Task: estimate the HSE06 hybrid DFT result for monoclinic Cd2Hg2Zn4Se5S3 in Pm.
Answer: calculated E_g 1.12 eV

Task: estimate the HSE06 hybrid DFT result for orthorhombic strontium molybdenum trioxide in Imma.
Answer: calculated E_g 0.00 eV

Task: estimate the HSE06 hybrid DFT result for the (11-20) surface of rhombohedral LaNiSi2 in R-3m (5.9 Å slab).
Answer: calculated E_g 0.00 eV

Q: What does HSE06 hybrid DFT give for the (1 1 0) surface of cubic Cs3CoH6 in Fm-3m (6.2 Å slab)?
A: The calculated E_g is 2.55 eV.

Q: What does GGA-PBEsol give for the (100) surface of CaTiN2 in Pmmn (9.0 Å film)?
A: The calculated E_g is 1.26 eV.

Task: estimate the HSE12+SOC result for a slab cut parallel to the (101) plane of Lu2BiO2 (thickness ≈ 7 Å, indices referred to the ordered cell).
Answer: calculated E_g 0.00 eV

Task: estimate the vdW-DF-cx result for tetragonal TiNbTe in P4/nmm.
Answer: calculated E_g 0.00 eV

Task: estimate the MS0 result for the (001) surface of Ba2VO4 in I4/mmm (13.3 Å film).
Answer: calculated E_g 0.79 eV

Task: estimate the HSE06 hybrid DFT result for the (11-20) surface of rhombohedral ordered MgSe0.25Te0.75 in R3m (4.5 Å slab).
Answer: calculated E_g 3.77 eV

Task: estimate the rev-vdW-DF2 result for the (1 0 1) surface of tetragonal Rh3Si in I4/mcm (6.5 Å slab).
Answer: calculated E_g 0.00 eV

Q: What does MN12-L give for KCuH2 in I-42d?
A: The calculated E_g is 2.46 eV.

Task: estimate the HSE06 hybrid DFT result for the (110) surface of Y4Ag3Zn in P4/mmm (7.5 Å film).
Answer: calculated E_g 0.00 eV

Task: estimate the HSE12s result for tetragonal Ba2CuN2 in I4/mmm.
Answer: calculated E_g 0.00 eV

Q: What does r2SCAN meta-GGA give for the (11-20) surface of rhombohedral RbPdF6 in R-3m (3.9 Å slab)?
A: The calculated E_g is 0.00 eV.

Task: estimate the HSE06+D3(BJ) result for an atomically thin sheet of tetragonal V3S2 in I4/mmm (1L).
Answer: calculated E_g 0.00 eV

Q: What does GGA-PBEsol give for the (11-20) surface of hexagonal Ce2In in P63/mmc (5.4 Å slab)?
A: The calculated E_g is 0.00 eV.

Task: estimate the BLYP result for the (1 1 0) surface of cubic NbRhCuIn in F-43m (4.4 Å slab).
Answer: calculated E_g 0.00 eV

Task: estimate the HSE06 hybrid DFT result for the (1 1 0) surface of orthorhombic BaCd2 in Imma (8.8 Å slab).
Answer: calculated E_g 0.00 eV

Task: estimate the r²SCAN+rVV10 result for the (1 0 0) surface of monoclinic TiNb4 in C2/m (6.7 Å slab).
Answer: calculated E_g 0.00 eV

Q: What does GAM give for the (10-10) surface of hexagonal Mg2PdGa3 in P63/mmc (13.6 Å slab)?
A: The calculated E_g is 0.00 eV.

Task: estimate the MVS result for NbPtCu4 in F-43m.
Answer: calculated E_g 0.00 eV

Q: What does HSE06 hybrid DFT give for a slab cut parallel to the (110) plane of Ni3InAl2 (approximately 8 Å thick, indexed in the ordered unit cell, with Si on the outermost Al sites)?
A: The calculated E_g is 0.00 eV.

Q: What does HSE06 hybrid DFT give for hexagonal YAuSi in P-6m2?
A: The calculated E_g is 0.00 eV.

Task: estimate the r²SCAN+rVV10 result for the (1 0 0) surface of tetragonal CuHg2BS4 in I-4 (8.2 Å slab) (remark: doubtful: a missing or small moment may come from starting with too little spin, or none).
Answer: calculated E_g 0.00 eV